DFT results

Formula; Symmetry; System; Theory; Remark; Result; observed
Co2GeS4; I-42m; -; PBEsol; -; largest spin moment on one atom 1.151 μB; -
Cd5S3Se2; R-3m; -; HSE06; doubtful; calculated band gap 0.70 eV; -
Mg3Cd2ZnS6; P-4m2; -; PET-OMat-S (machine-learned potential); -; bulk modulus 56 GPa; -
HgZn7Te8; P3m1; -; PET-MAD-S 1.6 (machine-learned potential); without LO-TO splitting; highest zone-center phonon 201 cm-1; -
Mg2Zn2TeS3; Cm; -; SevenNet-0 (machine-learned potential); -; formation energy -0.96 eV/atom; -
cristobalite-type boron arsenate; -; (110) in-plane biaxial strain of +1.2%; PBEsol; -; calculated smallest direct gap 4.816 eV; -
VWIrAu; Pmmm; -; PBEsol; -; formation energy -0.06 eV/atom; -
Y3SeP2; Immm; -; PET-OMat-S (machine-learned potential); -; bulk modulus 82 GPa; -
GeSiC; Imm2; -; r2SCAN; -; "lattice constant a 3.393 Å; lattice constant b 3.426 Å; lattice constant c 14.69 Å; density 4.385 g/cm³; mean distance to the nearest neighbour 2.048 Å; shortest distance from C to its first shell of neighbours 1.978 Å"; -
WSTe; P-6m2; -; rVV10; doubtful: the gap is so narrow that the bands may be crossed or inverted; calculated band gap 0.02 eV; -
BeCdSe2; Cm; -; PBEsol; -; formation energy -0.64 eV/atom; -
ScAgGa; P-6m2; -; PET-OMat-S (machine-learned potential); -; "elastic constant C44 35.74 GPa; Poisson's ratio (Hill average) 0.284; longitudinal speed of sound in a polycrystal 4.603 km/s; transverse speed of sound in a polycrystal 2.528 km/s; elastic Debye temperature 315.5 K"; -
CsRbNa2Ti2O6; Amm2; +2.4% uniaxial strain along [100]; PBEsol; -; "lowest optical phonon at the zone centre (negative if imaginary) 35.12 cm⁻¹; mean electronic relative permittivity 3.559; long-wavelength refractive index (mean over directions) 1.887"; -
B2 ruthenium monosilicide; -; -; PET-MAD-S 1.6 (machine-learned potential); without LO-TO splitting; highest zone-center phonon 246 cm-1; -
cubic indium mononitride; -; -; r2SCAN; -; "lattice constant a 5.004 Å; density 6.828 g/cm³; mean distance to the nearest neighbour 2.167 Å; shortest distance from N to its first shell of neighbours 2.167 Å; longest distance from N to its first shell of neighbours 2.167 Å"; a = 4.98 Å (cubic, 300 K), density = 6.97 g/cm³ (cubic, X-ray)
PdIn; R-3m; -; r2SCAN; doubtful: the k-mesh, or the interpolation on it, may be too coarse; "lattice constant a 4.611 Å; lattice constant c 5.685 Å"; -
Ba3GeSn2O9; P-3m1; -; optB86b-vdW; doubtful: it includes the strain energy of another functional's geometry; formation energy -2.44 eV/atom; -
Mo4N3; I4/mmm; -; PBEsol; without LO-TO splitting; highest zone-center phonon 623 cm-1; -
Sc2In2AlN5; R3m; -; LDA; doubtful: it includes the strain energy of another functional's geometry; formation energy -1.19 eV/atom; -
Hg5S4Te; I-4m2; -; PET-OMAD-S (machine-learned potential); without LO-TO splitting; highest zone-center phonon 256 cm-1; -
SrLaNb2O6; I-42m; -; r²SCAN-L; -; calculated band gap 0.00 eV; -
LaIrZn; P-6m2; -; LAK; -; "density of states within about 0.2 eV of the Fermi level 0.456 states/eV per atom; mean Fermi velocity 4.444 10⁵ m/s"; -
Hf2Mo; Cmcm; -; LAK; -; calculated band gap 0.00 eV; -
HfZrS3Te; P3m1; (0001) in-plane biaxial strain of -0.75%; optB88-vdW; -; "density of states within about 0.2 eV of the Fermi level 0.224 states/eV per atom; energy relative to the unstrained cell 1.226 meV/atom; mean in-plane stress, positive in tension -1.016 GPa"; -